DFT results

- (Al,Ta)-codoped Hf0.5Zr0.5O2 in the non-polar Pbcn phase, with Al on 6.25% and Ta on 6.25% of cation sites, clamped to the polar phase's (001) plane at -2% biaxial strain, in its own lowest orientation, one quasi-random Hf14Zr14Al2Ta2O64 cell: HSE06 on r2SCAN+rVV10 geometries (remark: not checked against measurements) computed bandgap energy (counting any defect levels) 5.7 eV